Simulation summary

When NbSbO₅ (C2/c, monoclinic) is calculated with DFT-r2SCAN, the highest phonon frequency is 985 cm-1, the highest longitudinal phonon frequency at gamma is 981 cm-1, the mean phonon frequency is 397 cm-1, the Debye temperature of the mean phonon frequency is 762 K, the widest phonon gap is 23 cm-1 and the zero point energy is 73.8 meV/atom. When Ca4GeP4 (P42/nmc) is calculated with DFT-r2SCAN, the highest phonon frequency is 375 cm-1, the highest longitudinal phonon frequency at gamma is 375 cm-1, the mean phonon frequency is 198 cm-1, the Debye temperature of the mean phonon frequency is 379 K, the widest phonon gap is 43 cm-1 and the zero point energy is 36.8 meV/atom. We ran DFT-r2SCAN on Ca₃GaAs₃ (Pnma, orthorhombic) and found that its highest phonon frequency is 267 cm-1, its highest longitudinal phonon frequency at gamma is 267 cm-1, its mean phonon frequency is 155 cm-1, its Debye temperature of the mean phonon frequency is 298 K, its widest phonon gap is 0 cm-1 and its zero point energy is 28.9 meV/atom. When half-Heusler GdPdBi is calculated with r²SCAN+rVV10 (remark: may be too low, without LO-TO splitting), the highest phonon frequency is 146 cm-1.